DFT results

## the reaction Ru(acac)3* + O* → Ru(CH3C(O)CHC(CH2)O)(acac)2* + OH* on Ru(10-11), acac: acetylacetonate
optB88-vdW//rev-vdW-DF2 results
remark: the same calculation in rev-vdW-DF2 missed its lab check; close to its periodic image, so may depend on the cell's size; the barrier may be too low, as DFT didn't follow the whole path
activation barrier from the separately adsorbed reactants: 0.91 eV

## surface reaction CH2CHCH2(ads) + O(ads) → CH2CCH2(ads) + OH(ads) on Ir(111)
RPBE//rev-vdW-DF2 results
activation barrier from the separately adsorbed reactants: 1.49 eV

## conversion of surface-bound Al(CH3)2 and MoOF4 into surface-bound Al(CH3)2F and MoOF3 on Mo(110)
optB88-vdW//rev-vdW-DF2 results
remark: the same calculation in rev-vdW-DF2 missed its lab check; only an estimate, as no saddle converged
activation barrier from the separately adsorbed reactants: 0.10 eV

## reaction H2O* + O* → 2 OH* on Si-terminated tetragonal MoSi2(112) precovered with 14.5 O per nm², 1.24 nm² of surface per periodic cell
optB88-vdW//rev-vdW-DF2 results
remark: the same calculation in rev-vdW-DF2 missed its lab check on clean surfaces' barriers; the surface itself rearranges; the layer has a lower arrangement that the search missed; the layer rearranges into a lower form than its reference; may include a further rebuilding of the surface
activation barrier from the separately adsorbed reactants: 0.19 eV

## the reaction Ta(NH)F4* + H* → Ta(NH)F3* + HF* on N-terminated ε-TaN(10-11)
optB88-vdW//rev-vdW-DF2 results
remark: the same calculation in rev-vdW-DF2 missed its lab check; only an estimate, as no saddle converged; a reactant or product has no intact minimum
activation barrier from the separately adsorbed reactants: 2.60 eV

## TaBr5(ad) + Al(N(CH3)2)3(ad) → TaBr4(ad) + Al(N(CH3)2)3Br(ad) on Al3Ta(110) (Al-terminated)
RPBE//rev-vdW-DF2 results
activation barrier from the separately adsorbed reactants: 1.19 eV

## surface reaction RhF6(ads) + B(ads) → RhF5(ads) + BF(ads) on Rh(111)
optB88-vdW//rev-vdW-DF2 results
remark: the same calculation in rev-vdW-DF2 missed its lab check
activation barrier from the separately adsorbed reactants: 0.49 eV

## reaction Ir(Me-amd)(CO)2* + H* → Ir(CO)2* + HMe-amd* on Si-terminated IrSi(011) (axes b < a < c), HMe-amd: N,N'-dimethylacetamidine, Me-amd: N,N'-dimethylacetamidinate
RPBE//rev-vdW-DF2 results
activation barrier from the separately adsorbed reactants: 0.43 eV

## the reaction Ta(CH3O)5* + H* → Ta(CH3O)4* + CH3OH* on Si-terminated TaSi2(10-12)
RPBE//rev-vdW-DF2 results
remark: the saddle is only one stage's, and another may be higher; DFT didn't follow the whole path
activation barrier from the separately adsorbed reactants: 1.43 eV

## the reaction Mo(OH)N* + H* → MoN* + H2O* on Mo/N-terminated β-Mo2N(001)
r2SCAN+rVV10//rev-vdW-DF2 results
remark: the same calculation in rev-vdW-DF2 missed its lab check; the program warned about an electronic state; the saddle is only one stage's, and another may be higher; DFT didn't follow the whole path
activation barrier from the separately adsorbed reactants: 2.51 eV

## the reaction NH3* + O* → NH2* + OH* on Al-terminated γ-TiAl(110)
rev-vdW-DF2 results
remark: this method missed its lab check; the surface itself rearranges; a lower minimum lies just before the saddle
activation barrier from the separately adsorbed reactants: 1.20 eV

## reaction NH* + O* → OH* + N* on Si-terminated CoSi2(111) precovered with 16.1 Si per nm², 1.12 nm² of surface per periodic cell
r2SCAN+rVV10//rev-vdW-DF2 results
remark: the same calculation in rev-vdW-DF2 missed its lab check on clean surfaces' barriers
activation barrier from the separately adsorbed reactants: 0.57 eV
energy of the transition state less that on the clean surface, both relative to the gas: -0.25 eV